{"formula": "Ba₂NiGe", "sg": "R3m", "case": "on the lattice of Ba2PdGe", "xc": "DFT-HSE06", "density of states within about 0.2 eV of the Fermi energy [states/eV per atom]": 0.443, "mean Fermi velocity ⟨vF⟩ [10⁵ m/s]": 3.587}
{"formula": "Cd2La2CuAgP4", "sg": "Cm", "case": "on the lattice of Mg2La2CuAgP4", "xc": "DFT-PBEsol", "lowest zone-center optical phonon frequency (negative if imaginary) [cm⁻¹]": 66.43}
{"formula": "Ti4InC2As", "sg": "P-6m2", "xc": "PET-OMAD-S (machine-learned potential)", "single-crystal elastic constant C44 [GPa]": 102.9, "Hill-averaged Poisson ratio": 0.242, "isotropic aggregate VP [km/s]": 6.556, "transverse elastic wave velocity in the polycrystal [km/s]": 3.822, "Debye temperature (elastic) [K]": 526.3}
{"formula": "ZrAl", "sg": "Pnma", "xc": "HSE12s", "volume [A^3/atom]": 19}
{"formula": "Ba2Sn3O8", "sg": "C2/m", "case": "+1.5% biaxial strain in the (001) plane", "xc": "PBEsol+D3", "strain energy Es [meV atom⁻¹]": 2.684, "average in-plane stress (tensile positive) [GPa]": 1.746}
{"formula": "Ti₆Si₂C", "sg": "P-62m", "xc": "HSE12s", "calculated energy band gap [eV]": 0.0}
{"formula": "In₄N₂PAs", "sg": "I-4", "xc": "HSEsol", "calculated energy band gap [eV]": 0.4}
{"formula": "Ga5PAs4", "sg": "I-4", "xc": "HISS", "transverse elastic wave velocity in the polycrystal [km/s]": 3.267, "Debye temperature (elastic) [K]": 385.0}
{"formula": "Au₃Al₂RhS₆", "sg": "C2/m", "xc": "DFT-r2SCAN", "harmonic average of the effective mass of holes over crystal directions [m₀]": 0.669, "maximum zone-centre vibrational frequency of the computational cell [cm⁻¹]": 446.7, "energy relative to the composition-weighted average of AuRhS₂ and AuAlS₂ in their R-3m forms [meV atom⁻¹]": -28.60}
{"formula": "CuInBi", "sg": "P6₃mc", "xc": "DFT-PBEsol", "formation energy from the elements [eV per atom]": 0.1}
{"formula": "Sc₃GaN₄", "sg": "Cmmm", "case": "on the lattice of Sc3InN4", "xc": "r²SCAN+D3(BJ)", "calculated Eg^dir [eV]": 0.984}
{"formula": "Ba2Ag", "sg": "Amm2", "xc": "DFT-PBEsol", "lowest zone-center optical phonon frequency (negative if imaginary) [cm⁻¹]": 47.72}
{"formula": "TiSiC2", "sg": "R3m", "xc": "rSCAN", "formation energy from the elements [eV per atom]": -0.2}
{"formula": "sodium tin trichloride (NaSnCl₃)", "sg": "Cmc2₁", "xc": "r²SCAN+rVV10", "electron effective mass [m₀]": 0.75}
{"formula": "rubidium tetrachlorozincate (Rb₂ZnCl₄)", "sg": "I4/mmm", "xc": "DFT (LDA)", "harmonic average of the effective mass of holes over crystal directions [m₀]": 0.731, "G_Hill [GPa]": 11.03, "Young's modulus (Voigt–Reuss–Hill average) [GPa]": 29.44, "single-crystal elastic constant C11 [GPa]": 51.05, "single-crystal elastic constant C12 [GPa]": 14.01}
{"formula": "TiMoRh₃Co₃", "sg": "P-4m2", "xc": "DFT-r2SCAN", "density of states within about 0.2 eV of the Fermi energy [states/eV per atom]": 0.640}
{"formula": "ZrPtPdZn", "sg": "Imm2", "xc": "DFT-PBEsol", "Young's modulus (Voigt–Reuss–Hill average) [GPa]": 38.88, "Hill-averaged Poisson ratio": 0.463}
{"formula": "SrCaNCl", "sg": "P6₃mc", "xc": "evGW@r²SCAN", "calculated energy band gap [eV]": 4.0}
{"formula": "Mg₃CdO₄", "sg": "P3m1", "case": "on the lattice of Mg3ZnO4", "xc": "DFT-r2SCAN", "mean nearest-neighbour distance [angstrom]": 1.931, "avg. NN distance at the Cd site (4 neighbors) [angstrom]": 2.118}
{"formula": "Cs₆AgAuO₂", "sg": "P-6m2", "xc": "DFT-HSE06", "remark": "doubtful: it includes the strain energy of another functional's geometry", "energy relative to the composition-weighted average of Cs₃AuO and Cs₃AgO in their P63/mmc forms [meV atom⁻¹]": 1.786}
{"formula": "SrTa2S5O", "sg": "Cm", "xc": "DFT-r2SCAN", "remark": "without LO-TO splitting", "highest Γ-point phonon frequency [cm⁻¹]": 554}
{"formula": "Ba2Li3Ge", "sg": "R-3m", "case": "on the lattice of Ba2Mg3Ge", "xc": "AM05", "density of states within about 0.2 eV of the Fermi energy [states/eV per atom]": 1.091}
{"formula": "Ti₄WPd₃", "sg": "P4/mmm", "xc": "r²SCAN+SOC", "density of states within about 0.2 eV of the Fermi energy [states/eV per atom]": 1.101}
{"formula": "ZnSc₂SSe₃", "sg": "P1", "xc": "PET-OMat-S (machine-learned potential)", "Debye temperature (elastic) [K]": 176.5}